## low-density amorphous InGaZnO$_4$ (5.24 g/cm³), In atom (neighbours O at 2.07, 2.11, 2.12, 2.15 and 2.17 Å; nearest metal In at 3.24 Å; 4.57 Å from the defect) at an O vacancy holding one H (charge 0; as H on metal; the missing O was bonded to 2 In, 1 Ga and 1 Zn; nearest metals Zn at 1.7 Å, Ga at 1.9 Å, In at 2.3 Å, In at 2.6 Å and In at 3.9 Å)
r²SCAN results
remark: not checked against measurements; a learned potential made the glass; this method's Ga and In couplings were 30 to 70% too small in two measured radicals; the isotropic part lacks core polarization; this form is never the stable one in HSE06
isotropic ¹¹⁵In hyperfine coupling: 98.0 MHz
principal ¹¹⁵In hyperfine value (smallest in size): 96.0 MHz
principal ¹¹⁵In hyperfine value (middle in size): 96.0 MHz
principal ¹¹⁵In hyperfine value (largest in size): 102 MHz

## amorphous indium gallium zinc oxide with an atomic ratio of In:Ga:Zn = 1:3:2, In atom (neighbours O at 2.12, 2.14, 2.20, 2.20, 2.21 and 2.25 Å; nearest metal In at 3.19 Å; 5.07 Å from the defect) at an O vacancy with one H 4.2 Å away (charge 0; as H on metal; the missing O was bonded to 2 In and 1 Ga; the metals nearest to the vacant site are Ga at 1.9 Å, Zn at 1.9 Å, Zn at 2.3 Å, In at 3.1 Å and Ga at 3.8 Å)
LAK on r2SCAN geometries results
remark: not checked against measurements; a learned potential made the glass; the isotropic part lacks core polarization; this form is never the stable one in HSE06
isotropic ¹¹⁵In hyperfine coupling: 74.9 MHz
principal ¹¹⁵In hyperfine value (smallest in size): 72.0 MHz
principal ¹¹⁵In hyperfine value (middle in size): 72.2 MHz
principal ¹¹⁵In hyperfine value (largest in size): 80.3 MHz

## amorphous indium gallium oxide with an atomic In:Ga ratio of 2:1, metal with the most spin at an O vacancy (charge +1)
HSE06 on r2SCAN geometries results
remark: not checked against measurements; a learned potential made the glass; this method's Ga and In couplings were 30 to 70% too small in two measured radicals; the isotropic part lacks core polarization; such forms are almost never the stable ones; most sites may ionize in a larger cell; some sites aren't minima in HSE06
isotropic ¹¹⁵In hyperfine coupling (mean over 10 sites where that is In): 2596 MHz
isotropic ¹¹⁵In hyperfine coupling (lowest of 10 sites where that is In): 1541 MHz
isotropic ¹¹⁵In hyperfine coupling (highest of 10 sites where that is In): 4386 MHz
scatter (1σ) of the isotropic ¹¹⁵In hyperfine coupling (over 10 sites where that is In): 944 MHz
isotropic ¹¹⁵In hyperfine coupling (mean over the 6 sites where it's bonded to 4 O): 2686 MHz
isotropic ¹¹⁵In hyperfine coupling (mean over the 3 sites where it's bonded to 5 O): 2247 MHz

## amorphous indium gallium oxide with an atomic In:Ga ratio of 1:2, In atom (neighbours O at 2.04, 2.05, 2.08 and 2.13 Å; nearest metal Ga at 3.12 Å; 5.6 Å from the defect) at an O vacancy (charge +1; the missing O was bonded to 1 In and 2 Ga; nearest metals Ga at 2.0 Å, In at 2.0 Å, Ga at 2.5 Å, Ga at 3.0 Å and Ga at 3.4 Å)
HSE06 on r2SCAN geometries results
remark: not checked against measurements; a learned potential made the glass; this method's Ga and In couplings were 30 to 70% too small in two measured radicals; the isotropic part lacks core polarization; this form is never the stable one in HSE06
isotropic ¹¹⁵In hyperfine coupling: 74.8 MHz
principal ¹¹⁵In hyperfine value (smallest in size): 73.1 MHz
principal ¹¹⁵In hyperfine value (middle in size): 73.4 MHz
principal ¹¹⁵In hyperfine value (largest in size): 78.0 MHz

## amorphous indium gallium zinc oxide with an atomic ratio of In:Ga:Zn = 3:2:1, In atom (neighbours O at 2.05, 2.16, 2.19, 2.21, 2.36 and 2.60 Å; nearest metal Zn at 3.18 Å; 4.51 Å from the defect) at an O vacancy with one H 3.1 Å away (charge 0; as H on metal; the missing O was bonded to 2 In and 2 Ga; the metals nearest to the vacant site are Zn at 2.2 Å, In at 2.2 Å, In at 2.3 Å, In at 2.5 Å and Ga at 3.6 Å)
r²SCAN results
remark: not checked against measurements; a learned potential made the glass; it may ionize in a larger cell; this method's Ga and In couplings were 30 to 70% too small in two measured radicals; the isotropic part lacks core polarization; this form is never the stable one in HSE06
isotropic ¹¹⁵In hyperfine coupling: 353 MHz
principal ¹¹⁵In hyperfine value (smallest in size): 351 MHz
principal ¹¹⁵In hyperfine value (middle in size): 351 MHz
principal ¹¹⁵In hyperfine value (largest in size): 358 MHz

## amorphous indium gallium oxide with an atomic In:Ga ratio of 1:5, In atom (neighbours O at 2.11, 2.14, 2.16 and 2.19 Å; H at 2.33 Å; nearest metal Ga at 2.85 Å; 2.17 Å from the defect) with the most spin in its sphere at an O vacancy with one H 2.8 Å away (charge 0; as H on metal; the missing O was bonded to 1 In and 2 Ga; the metals nearest to the vacant site are Ga at 2.1 Å, In at 2.2 Å, Ga at 2.6 Å, In at 2.8 Å and Ga at 3.2 Å)
HSE06 on r2SCAN geometries results
remark: not checked against measurements; a learned potential made the glass; this method's Ga and In couplings were 30 to 70% too small in two measured radicals; the isotropic part lacks core polarization; this form is never the stable one in HSE06
isotropic ¹¹⁵In hyperfine coupling: 4762 MHz
principal ¹¹⁵In hyperfine value (smallest in size): 4679 MHz
principal ¹¹⁵In hyperfine value (middle in size): 4687 MHz
principal ¹¹⁵In hyperfine value (largest in size): 4919 MHz

## amorphous indium gallium zinc oxide with an atomic ratio of In:Ga:Zn = 4:2:3, In atom (neighbours O at 2.03, 2.06 and 2.10 Å; nearest metal Zn at 2.70 Å; 3.54 Å from the defect) with the most spin in its sphere at an O vacancy holding one H (charge 0; as H on metal; the missing O was bonded to 2 In and 1 Zn; nearest metals Zn at 1.8 Å, In at 1.8 Å, In at 3.3 Å, Ga at 3.5 Å and In at 3.5 Å)
r²SCAN results
remark: not checked against measurements; a learned potential made the glass; it may ionize in a larger cell; this method's Ga and In couplings were 30 to 70% too small in two measured radicals; the isotropic part lacks core polarization; this form is never the stable one in HSE06
isotropic ¹¹⁵In hyperfine coupling: 4496 MHz
principal ¹¹⁵In hyperfine value (smallest in size): 4411 MHz
principal ¹¹⁵In hyperfine value (middle in size): 4414 MHz
principal ¹¹⁵In hyperfine value (largest in size): 4664 MHz

## amorphous indium gallium zinc oxide with an atomic ratio of In:Ga:Zn = 2:3:1, In atom (neighbours O at 2.09, 2.16 and 2.17 Å; nearest metal Zn at 3.15 Å; 2.15 Å from the defect) with the most spin in its sphere at an O vacancy with one H 3.0 Å away (charge 0; as H on metal; the missing O was bonded to 2 Ga and 1 Zn; the metals nearest to the vacant site are Zn at 2.1 Å, In at 2.1 Å, In at 2.5 Å, Ga at 3.2 Å and Ga at 3.6 Å)
r²SCAN results
remark: not checked against measurements; a learned potential made the glass; this method's Ga and In couplings were 30 to 70% too small in two measured radicals; the isotropic part lacks core polarization; this form is never the stable one in HSE06
isotropic ¹¹⁵In hyperfine coupling: 5739 MHz
principal ¹¹⁵In hyperfine value (smallest in size): 5656 MHz
principal ¹¹⁵In hyperfine value (middle in size): 5663 MHz
principal ¹¹⁵In hyperfine value (largest in size): 5899 MHz

## amorphous indium gallium oxide with an atomic In:Ga ratio of 1:1, In atom (neighbours O at 2.06, 2.08, 2.09, 2.13 and 2.18 Å; nearest metal Ga at 3.00 Å; 5.25 Å from the defect) at an O vacancy holding one H (charge 0; as H on metal; the missing O was bonded to 1 In and 2 Ga; nearest metals Ga at 1.8 Å, In at 2.1 Å, Ga at 2.8 Å, In at 3.5 Å and Ga at 3.7 Å)
LAK on r2SCAN geometries results
remark: not checked against measurements; a learned potential made the glass; it may ionize in a larger cell; the isotropic part lacks core polarization; this form is never the stable one in HSE06
isotropic ¹¹⁵In hyperfine coupling: 80.0 MHz
principal ¹¹⁵In hyperfine value (smallest in size): 78.0 MHz
principal ¹¹⁵In hyperfine value (middle in size): 78.0 MHz
principal ¹¹⁵In hyperfine value (largest in size): 83.0 MHz